DFT results

Compound; Symmetry; System; Method; Remark; Result; measured
(110)-oriented bcc niobium metal surface; -; film thickness 18.7 Å; DFT (PBEsol); -; density of states within about 0.2 eV of the Fermi energy 1.414 states/eV per atom; -
wurtzite indium(III) nitride; P6_3mc; C-on-N substitution, dopant: C, 25%; DFT (r2SCAN); doubtful: the moment doesn't fit the electron count, so bands are partly filled on this k-mesh; "net spin magnetic moment per cell 0.578 μB; maximum local spin moment 0.277 μB"; -
BiSb3Se3Te3; Pm; freestanding sheet, 1L; DFT-LDA; doubtful; conduction band minimum below the vacuum level 4.47 eV; -
barium strontium cadmium oxide (Ba3Sr2CdO6); Pmmm; -; DFT (PBEsol); -; avg. distance from Ba to its 6 NNs 2.634 Å; -
Ga6In6As2PSb9; P1; -; r2SCAN+D3(BJ); -; ΔEf -0.23 eV/atom; -
1T-tin(IV) selenide; -; -; PBE+D3(BJ); -; conduction-band effective mass 0.26 m_e; electron mass 0.4 m_e (single crystal, effective mass, n-type, uncertainty 0.2)
SnGe4Te5; Cm; neutral Ge-on-Te antisite defect (site 4 of 5), 30-atom host supercell, chemical potentials taken from the elemental phases; DFT (PBEsol); doubtful; formation enthalpy 1.33 eV; -
(11-20)-oriented Ga2NAs surface; R3m; film thickness 7.2 Å; DFT (PBE); -; conduction band minimum below the vacuum level 4.25 eV; -
thorium rhodium silicide (ThRh2Si2); I4/mmm; Ga-on-Si substitution, 1 in every 10 substituted; DFT (r2SCAN); -; substitution energy 0.58 eV; -
calcium zirconium titanium oxide (Ca2ZrTiO6); I4/m; -; MACE-MPA-0 (machine-learned potential); -; mean atomic volume 12.6 Å³ per atom; -
Ga2TeSe; P6_3mc; -; DFT-LDA; -; ΔEf -0.42 eV/atom; -
scandium aluminum nitride (ScAlN2); C2/m; (010)-oriented surface, film thickness 7.6 Å; HSE03; -; theoretical band-gap energy 1.54 eV; -